First-principles data

| Compound | Symmetry | Case | Theory | Result |
|---|---|---|---|---|
| orthorhombic SmPtSn | #62 | (001) facet, Sm termination above PtSn | DFT (r2SCAN) | outward displacement of the outermost Sm atoms relative to the slab centre -0.23 Å |
| ternary skutterudite Rh2Ge3Se3 | R-3 | (11-20) surface, ending in half a plane of Rh4Ge2Se2 over Ge2Se2 | DFT (r2SCAN) | outward displacement of the outermost Ge atoms relative to the slab centre -0.34 Å; outward displacement of the outermost Rh atoms relative to the slab centre -0.20 Å; outward displacement of the outermost Se atoms relative to the slab centre 0.01 Å |
| monoclinic GaAlS3 | #9 | (010) facet, GaAlS3 termination above GaAlS3 | DFT (r2SCAN) | outward displacement of the outermost Ga atoms relative to the slab centre -0.21 Å; outward displacement of the outermost Al atoms relative to the slab centre -0.30 Å |
| orthorhombic Al2HfO5 | #63 | (010) facet, 2 O termination above 2 Al | DFT (r2SCAN) | outward displacement of the outermost O atoms relative to the slab centre 0.02 Å |
| monoclinic ZrS3 | #11 | (001) facet, 2 S termination above Zr | r²SCAN+rVV10 | outward displacement of the outermost S atoms relative to the slab centre 0.01 Å |
| monoclinic K2NaTlO3 | #14 | (001) facet, 2 O termination above NaTl | DFT (r2SCAN) | outward displacement of the outermost O atoms relative to the slab centre -0.94 Å |
| monoclinic Rb2LiLa(BO3)2 | #14 | (001) facet, BO termination above Rb | DFT (r2SCAN) | outward displacement of the outermost O atoms relative to the slab centre 0.16 Å; outward displacement of the outermost B atoms relative to the slab centre -0.15 Å |
| tetragonal Ca5MgZn2 | #140 | (101) facet, a half-occupied layer of Ca termination above Ca and Zn | DFT (r2SCAN) | outward displacement of the outermost Ca atoms relative to the slab centre -0.17 Å |
| L12 ScRh3 | - | (110) facet, a half-occupied layer of Rh termination above ScRh | DFT (r2SCAN) | outward displacement of the outermost Rh atoms relative to the slab centre -0.20 Å |
| tetragonal Sc4AsSe4 | #87 | (110) facet, Se termination above Sc and Se | DFT (r2SCAN) | outward displacement of the outermost Se atoms relative to the slab centre 0.37 Å |
| orthorhombic Pr4N2Te3 | #62 | (101) facet, 2 Te termination above Te | r²SCAN+rVV10 | outward displacement of the outermost Te atoms relative to the slab centre -0.21 Å |
| tetragonal BaScCo4P4 | #123 | (101) facet, P termination above P and Co | DFT (r2SCAN) | outward displacement of the outermost P atoms relative to the slab centre -0.07 Å |
| orthorhombic Pt3Ge2 | #63 | (130) facet, Pt termination above Ge | DFT (r2SCAN) | outward displacement of the outermost Pt atoms relative to the slab centre -0.53 Å |
| orthorhombic CaNiGe2 | #63 | (110) facet, Ca termination above Ge | DFT (r2SCAN) | outward displacement of the outermost Ca atoms relative to the slab centre -0.22 Å |
| tetragonal Cd3BeTe4 | #121 | (001) facet, a half-occupied layer of Cd termination above 2 Te | r²SCAN+rVV10 | outward displacement of the outermost Cd atoms relative to the slab centre -1.37 Å |
| SrMg2N2 | P-3m1 | (10-10) surface, ending in half a plane of Sr over MgN | DFT (r2SCAN) | outward displacement of the outermost Sr atoms relative to the slab centre 0.01 Å |